W₂PtPd₃ (Pmm2, orthorhombic) by PET-MAD-S 1.6 (machine-learned potential) => modulus of rigidity (Hill average) 102.2 GPa, Hill-averaged Young's modulus 268.5 GPa, Voigt-Reuss-Hill Poisson ratio ν_VRH 0.314, polycrystalline longitudinal sound velocity 4.814 km s⁻¹, polycrystalline shear wave velocity 2.505 km s⁻¹, Θ_D (elastic) 338.4 K
Fe5Co3Ni2 (C2/m) by EAM (force field) => modulus of rigidity (Hill average) 57.30 GPa, Hill-averaged Young's modulus 153.9 GPa, Voigt-Reuss-Hill Poisson ratio ν_VRH 0.343, polycrystalline longitudinal sound velocity 5.366 km s⁻¹, polycrystalline shear wave velocity 2.623 km s⁻¹, Θ_D (elastic) 389.4 K
Pb₅CdS₆ (C2/m, monoclinic) by DFT-LDA => modulus of rigidity (Hill average) 32.13 GPa, Hill-averaged Young's modulus 83.15 GPa, Voigt-Reuss-Hill Poisson ratio ν_VRH 0.294, polycrystalline longitudinal sound velocity 3.802 km s⁻¹, polycrystalline shear wave velocity 2.054 km s⁻¹
Hf2V2C3 (C2/m) by SevenNet-l3i5 (machine-learned potential) => modulus of rigidity (Hill average) 101.5 GPa, Hill-averaged Young's modulus 262.4 GPa, Voigt-Reuss-Hill Poisson ratio ν_VRH 0.292, polycrystalline longitudinal sound velocity 5.978 km s⁻¹, polycrystalline shear wave velocity 3.239 km s⁻¹, Θ_D (elastic) 468.3 K
MgLaRhGe₂ (I-4m2, tetragonal) by PET-OMat-S (machine-learned potential) => modulus of rigidity (Hill average) 48.90 GPa, Hill-averaged Young's modulus 124.3 GPa, elastic stiffness coefficient c11 134.7 GPa, elastic stiffness coefficient c12 68.11 GPa, elastic stiffness coefficient c13 64.01 GPa, elastic stiffness coefficient c33 153.2 GPa
Zn₂SiO₄ (I-42m, tetragonal) by rigid-ion Morse (force field) => modulus of rigidity (Hill average) 28.70 GPa, Hill-averaged Young's modulus 79.36 GPa, elastic stiffness coefficient c11 130.8 GPa, elastic stiffness coefficient c12 96.74 GPa, elastic stiffness coefficient c13 107.0 GPa, elastic stiffness coefficient c33 130.8 GPa
LaNi₄Ga₆ (P-6m2, hexagonal) by SevenNet-0 (machine-learned potential) => modulus of rigidity (Hill average) 26.97 GPa, Hill-averaged Young's modulus 75.14 GPa, elastic stiffness coefficient c11 150.1 GPa, elastic stiffness coefficient c12 99.76 GPa, elastic stiffness coefficient c13 99.52 GPa, elastic stiffness coefficient c33 154.4 GPa
BaNiO₂ (P3₁21, trigonal) by rigid-ion Morse (force field) => modulus of rigidity (Hill average) 27.62 GPa, Hill-averaged Young's modulus 73.72 GPa, elastic stiffness coefficient c11 113.6 GPa, elastic stiffness coefficient c12 62.70 GPa, elastic stiffness coefficient c13 57.00 GPa, elastic stiffness coefficient c33 93.04 GPa